DFT results

formula; space group; case; method; remark; result
Ir4Cu(101) surface; I4/m, No. 87; 6.4 Å film; r2SCAN meta-GGA; -; surface energy 2.99 J/m²
GaAl7P8; P-42m, No. 111; neutral Al-site vacancy (V(Al)) (site 3 of 4), 64-atom cell; HSE06 hybrid DFT; -; "mean outward shift of the defect site's first shell of neighbours 0.005 Å; largest shift of a host atom 0.025 Å"
CaCu2Al(10-10) surface; P63/mmc, No. 194; 7.3 Å film; N12; -; work function 2.84 eV
ScTaO4; Pnc2, No. 30; -; mBJ; -; median energy of the optical transitions 8.737 eV
ScAlO3 perovskite; -; -; r2SCAN meta-GGA; -; formation energy -3.58 eV per atom
CuTeSe(001) surface; P213, No. 198; 6.3 Å film; BLYP; -; work function 4.84 eV
RbMgIrCl6(11-20) surface; P312, No. 149; 9.4 Å film; HSEsol+SOC; doubtful: it includes the strain energy of another functional's geometry; surface energy 0.40 J/m²
InTeS(100) surface; Cmcm, No. 63; 7.8 Å film; GGA-PBEsol; doubtful; density of states within about 0.2 eV of the Fermi level 0.362 states/eV per atom
ZnIn6SiN8; P-42m, No. 111; Sn at the Si position (Sn(Si)), 1 in 4; SOGGA; doubtful: it includes the strain energy of another functional's geometry; substitution energy 2.76 eV
ScPt6Al; P4/mmm, No. 123; -; r2SCAN meta-GGA; -; density of states within about 0.4 eV of the Fermi level 0.541 states/eV per atom
RuCo2Ni2; C2/m; -; GGA-PBEsol; -; volume 11.0 Å³ per atom
Y4Cu2ZnGa; R-3m, No. 166; Ge at the Ga position (Ge(Ga)), 1 in 4; HSE06 hybrid DFT; -; substitution energy -0.57 eV
CuIn2Bi2; C2/c, No. 15; -; r2SCAN+SOC; -; density of states within about 0.4 eV of the Fermi level 0.379 states/eV per atom
MgIn3Sn2(010) surface; Cmmm, No. 65; 21.4 Å film; HISS; -; calculated band gap 0.00 eV
BaRh2Ge2; I4/mmm, No. 139; -; rev-vdW-DF2; -; density of states within about 0.4 eV of the Fermi level 0.375 states/eV per atom
Pt5Cu2Ga(100) surface; Pbam, No. 55; 5.4 Å film; HISS; doubtful: it includes the strain energy of another functional's geometry; surface energy 2.04 J/m²
Fe4Co3(0001) surface; R-3m, No. 166; 5.7 Å film; HSEsol; -; "density of states within about 0.2 eV of the Fermi level 0.290 states/eV per atom; largest spin moment on one atom 3.392 μB"
ZrTiO4; Pmc21, No. 26; -; GGA-PBEsol; -; volume 12.8 Å³ per atom
SbTeCl; P3m1, No. 156; neutral Te interstitial (Te(i)), 27-atom cell; TM; -; "calculated widest gap near the Fermi level 0.285 eV; calculated gap between filled and empty levels 0.285 eV"
Sc3NiGa3Ge2; P-62m, No. 189; -; r2SCAN meta-GGA; -; formation energy -0.74 eV per atom
Ni2GeO4; Fd-3m, No. 227; Br at the O position (Br(O)), 1 in 16; WC; -; calculated gap between filled and empty levels 0.000 eV
Sr3Mg4Y; P4/mmm, No. 123; neutral Sr antisite on the Y site (Sr(Y)), 32-atom cell, from the pure elements; GGA-PBEsol; -; formation energy 0.10 eV
Cs4IrS2O2; P-1; -; r2SCAN meta-GGA; -; bulk modulus 21 GPa
CsTl2NbTe4; I-42m, No. 121; -; r2SCAN+D3(BJ); -; volume 39.2 Å³ per atom
TiSi(010) surface; Cmcm, No. 63; 9.3 Å film; r2SCAN meta-GGA; -; work function 3.49 eV
MgPt2Al(110) surface; P4/mmm, No. 123; 6.1 Å film; r2SCAN meta-GGA; -; work function 4.42 eV
Ag2Cu3NiSn2; Pm, No. 6; -; GGA-PBEsol; -; density of states within about 0.4 eV of the Fermi level 0.368 states/eV per atom
La2MnPt9; P4/mmm; -; TM; -; "density of states within about 0.4 eV of the Fermi level 0.683 states/eV per atom; spin polarisation near the Fermi level 9.71 %; largest spin moment on one atom 3.910 μB"
RuPt; R-3m, No. 166; Ag at the Ru position (Ag(Ru)), 1 in 16; BEEF-vdW; -; density of states within about 0.4 eV of the Fermi level 1.268 states/eV per atom
CoNi3(11-20) surface; R-3m, No. 166; 3.7 Å film; PBEsol+SOC; -; "density of states within about 0.2 eV of the Fermi level 1.593 states/eV per atom; largest spin moment on one atom 1.938 μB; largest orbital moment on one atom, in size 0.100 μB"
Sn5SSe4(100) surface; I4/mmm, No. 139; 4.2 Å film; GGA-PBEsol; -; ionization energy 4.84 eV
NiAs-type SnCu; -; -; LAK; -; density of states within about 0.4 eV of the Fermi level 0.292 states/eV per atom